DFT results

Sn₄PtIrBa₂ in Amm2, no. 38 / r2SCAN / worst-axis ρ_0λ: 31.6 ×10⁻¹⁶ Ω m²
InPt₂RhY₃Ge₂ in Amm2, no. 38 / r2SCAN / worst-axis ρ_0λ: 48.6 ×10⁻¹⁶ Ω m²
Zn₅Pd₄Ca₂ in Fmmm, no. 69 / r2SCAN / worst-axis ρ_0λ: 31.4 ×10⁻¹⁶ Ω m²
ScHfIr in Pnma / r2SCAN / worst-axis ρ_0λ: 25.7 ×10⁻¹⁶ Ω m²
Ga₉Ni₃Sc₂ in C2/c, no. 15 / r2SCAN / worst-axis ρ_0λ: 28.6 ×10⁻¹⁶ Ω m²
Zn₂AuPt in Pmmm, no. 47 / r2SCAN / worst-axis ρ_0λ: 14.6 ×10⁻¹⁶ Ω m²
TaTi₂Te₆ in C2/m, no. 12 / r²SCAN+rVV10 / worst-axis ρ_0λ: 136 ×10⁻¹⁶ Ω m²
TiPdMnSe₄ in Cm, no. 8 / r2SCAN / worst-axis ρ_0λ: 36.7 ×10⁻¹⁶ Ω m² / spin polarization P of the electric current: 13 %